## orthorhombic Y2TeSe2 (Immm, no. 71), interstitial H (H_i)
DD-RSH-CAM results
transition level above valence band (+1/-1): 1.60 eV
transition level below conduction band (+1/-1): 0.82 eV

## triclinic ZnTaO3F (P-1, no. 2), vacancy on the O sublattice (VO), 2i site at (0.24, 0.31, 0.5)
r2SCAN with HSE06 band edges results
remark: further charges may be stable
transition level above valence band (+2/0): 4.11 eV
transition level below conduction band (+2/0): 1.87 eV
transition level above valence band (0/-1): 4.82 eV
transition level below conduction band (0/-1): 1.16 eV

## Ge4Te3Se (R3m), Tb on Ge's site, site 9b at 0.16 0.84 0.33
HSE06 hybrid DFT results
remark: 4f levels left out
transition level above valence band (+1/0): 0.48 eV
transition level below conduction band (+1/0): 0.00 eV

## MgTa2O6 (Pbcn), N on O's site, site 8d at 0.24 0.37 0.42
HSE06 hybrid DFT results
transition level above valence band (+3/+2): 1.01 eV
transition level below conduction band (+3/+2): 4.75 eV
transition level above valence band (0/-1): 2.23 eV
transition level below conduction band (0/-1): 3.53 eV

## monoclinic SrGaTaO5 (C2/c, no. 15), N at the O position (NO), Wyckoff position 8f (0.1, 0.2, 0.6)
r2SCAN with HSE06 band edges results
transition level above valence band (+3/+2): 1.09 eV
transition level below conduction band (+3/+2): 4.13 eV
transition level above valence band (0/-1): 1.99 eV
transition level below conduction band (0/-1): 3.23 eV

## tetragonal AgMg2InSe4 (I-42m, no. 121), antisite Mg on the Ag sublattice (MgAg)
HSE06 hybrid DFT results
transition level above valence band (+1/0): 2.18 eV
transition level below conduction band (+1/0): 0.04 eV

## monoclinic MgSO4·H2O (C2/c, no. 15), Cu at the Mg position (CuMg)
r2SCAN with HSE06 band edges results
transition level above valence band (+1/0): 1.12 eV
transition level below conduction band (+1/0): 6.55 eV
transition level above valence band (0/-1): 4.36 eV
transition level below conduction band (0/-1): 3.31 eV

## monoclinic LaY7O12 (C2/c, no. 15), native Y interstitial (Y_i)
DD-RSH-CAM results
remark: further charges may be stable
transition level above valence band (+3/+1): 5.42 eV
transition level below conduction band (+3/+1): 1.50 eV
transition level above valence band (+1/-1): 5.86 eV
transition level below conduction band (+1/-1): 1.06 eV
transition level above valence band (-1/-2): 6.09 eV
transition level below conduction band (-1/-2): 0.83 eV

## tetragonal Cu2InBSe4 (I-4, no. 82), Mg at the In position (MgIn)
r2SCAN with HSE06 band edges results
transition level above valence band (0/-1): 0.09 eV
transition level below conduction band (0/-1): 1.63 eV

## monoclinic Sr2P6O17 (P21, no. 4), native Sr interstitial (Sr_i)
HSE06 hybrid DFT results
remark: further charges may be stable
transition level above valence band (+2/0): 4.06 eV
transition level below conduction band (+2/0): 3.42 eV

## monoclinic YSbSe3 (P21/m, no. 11), antisite Se on the Sb sublattice (SeSb)
r2SCAN+rVV10 with HSE06 band edges results
transition level above valence band (0/-1): 0.43 eV
transition level below conduction band (0/-1): 0.90 eV
transition level above valence band (-1/-3): 0.54 eV
transition level below conduction band (-1/-3): 0.80 eV

## monoclinic arsenic tritelluride, I at the Te position (ITe), 4i site at (0.28, 0, 0.34)
HSE06 hybrid DFT results
transition level above valence band (+1/-1): 0.49 eV
transition level below conduction band (+1/-1): 0.25 eV

## cubic MgHg3Te4 (P-43m, no. 215), Pm at the Hg position (PmHg)
HSE06 hybrid DFT results
remark: 4f levels left out
transition level above valence band (+1/0): 0.77 eV
transition level below conduction band (+1/0): 0.00 eV

## trigonal zinc sulphide (P3m1, no. 156), vacancy on the S sublattice (VS), 1a (0, 0, 0.34)
r2SCAN with HSE06 band edges results
remark: further charges may be stable
transition level above valence band (+2/0): 1.61 eV
transition level below conduction band (+2/0): 1.77 eV
transition level above valence band (0/-2): 2.98 eV
transition level below conduction band (0/-2): 0.40 eV

## monoclinic hafnia, Lu at the Hf position (LuHf)
PBE0 results
transition level above valence band (+1/0): 0.62 eV
transition level above valence band (0/-1): 0.87 eV

## monoclinic Ba2CaAl2P4 (C2/m, no. 12), vanadium at the Al position
HSE06 hybrid DFT results
transition level above valence band (+1/0): 0.14 eV
transition level below conduction band (+1/0): 0.87 eV
transition level above valence band (0/-1): 0.99 eV
transition level below conduction band (0/-1): 0.02 eV

## chalcopyrite MgSnAs2 (I-42d), Sn on Mg's site
r2SCAN+rVV10 with HSE06 band edges results
transition level above valence band (+2/+1): 1.04 eV
transition level below conduction band (+2/+1): 0.26 eV
transition level above valence band (+1/0): 1.25 eV
transition level below conduction band (+1/0): 0.04 eV

## α-quartz silicon dioxide (P3221, no. 154), F at the O position complexed with Hf at the Si position (FO–HfSi)
HSE06 hybrid DFT results
transition level above valence band (+1/-1): 5.17 eV
transition level below conduction band (+1/-1): 2.61 eV

## K3P6N11 (P4132), N vacancy, site 12d at 0.12 0.2 0.45
r2SCAN with HSE06 band edges results
remark: further charges may be stable
transition level above valence band (+1/0): 3.03 eV
transition level below conduction band (+1/0): 2.36 eV
transition level above valence band (0/-1): 3.48 eV
transition level below conduction band (0/-1): 1.92 eV
transition level above valence band (-1/-2): 4.38 eV
transition level below conduction band (-1/-2): 1.02 eV

## monoclinic Ag2CdGeTeSe3 (Cm, no. 8), vacancy on the Ge sublattice (VGe)
HSE06 hybrid DFT results
remark: further charges may be stable
transition level above valence band (+2/+1): 0.46 eV
transition level below conduction band (+2/+1): 0.24 eV

## MgCd2S3 (Imm2), Cd on S's site, site 2b at 0 0.5 0.27
HSE06 hybrid DFT results
transition level above valence band (+4/+2): 0.34 eV
transition level below conduction band (+4/+2): 2.44 eV

## chalcopyrite InGaP2 (I-42d, no. 122), native Ga interstitial (Ga_i)
r2SCAN with HSE06 band edges results
remark: further charges may be stable
transition level above valence band (+3/+2): 0.22 eV
transition level below conduction band (+3/+2): 1.75 eV
transition level above valence band (+2/+1): 0.55 eV
transition level below conduction band (+2/+1): 1.42 eV
transition level above valence band (+1/0): 1.95 eV
transition level below conduction band (+1/0): 0.01 eV

## bixbyite scandia, interstitial Ru (Ru_i)
HSE06 hybrid DFT results
remark: further charges may be stable
transition level above valence band (+4/+3): 0.44 eV
transition level below conduction band (+4/+3): 5.28 eV
transition level above valence band (+3/+2): 1.43 eV
transition level below conduction band (+3/+2): 4.28 eV
transition level above valence band (+2/+1): 4.03 eV
transition level below conduction band (+2/+1): 1.69 eV

## B1 barium selenide, K at the Ba position (KBa)
DD-RSH-CAM results
remark: further charges may be stable
transition level above valence band (+1/-1): 0.44 eV
transition level below conduction band (+1/-1): 2.99 eV

## rhombohedral Ba2BiSbO6, Dy at the Bi position (DyBi)
HSE06 hybrid DFT results
remark: 4f levels left out
transition level above valence band (0/-2): 2.80 eV
transition level below conduction band (0/-2): 0.06 eV

## MgCd4Te5 (I-4m2), Cd on Te's site, site 2c at 0 0.5 0.25
r2SCAN+rVV10 with HSE06 band edges results
remark: further charges may be stable
transition level above valence band (+2/0): 0.94 eV
transition level below conduction band (+2/0): 0.92 eV
transition level above valence band (0/-1): 1.64 eV
transition level below conduction band (0/-1): 0.23 eV

## monoclinic Zr3O3N2 (Cm, no. 8), interstitial H (H_i)
DD-RSH-CAM results
transition level above valence band (+1/-1): 3.44 eV
transition level below conduction band (+1/-1): 1.15 eV

## orthorhombic Sr3SnAs4 (Pnma, no. 62), S at the As position (SAs), direct coordinates 0.18 0.25 0.79, Wyckoff symbol 4c
HSE06 hybrid DFT results
remark: further charges may be stable
transition level above valence band (+1/0): 1.14 eV
transition level below conduction band (+1/0): 0.01 eV

## orthorhombic Ca2MgAs2 (Cmc21, no. 36), interstitial H (H_i)
r2SCAN+rVV10 with HSE06 band edges results
transition level above valence band (+1/-1): 0.84 eV
transition level below conduction band (+1/-1): 1.06 eV

## w-aluminum nitride, Li at the Al position complexed with Sc at the Al position (LiAl–ScAl)
r2SCAN meta-GGA results
transition level above valence band (+1/0): -0.01 eV
transition level above valence band (0/-1): 0.66 eV
transition level above valence band (-1/-2): 1.31 eV

## orthorhombic ZnGaAlO4 (Imma, no. 74), vacancy on the Al sublattice (VAl)
r2SCAN with HSE06 band edges results
transition level above valence band (-2/-3): 2.81 eV
transition level below conduction band (-2/-3): 2.29 eV

## monoclinic Cu2HgIn2S5 (Cm, no. 8), La at the Hg position (LaHg)
r2SCAN with HSE06 band edges results
transition level above valence band (+1/0): 0.74 eV
transition level below conduction band (+1/0): 0.01 eV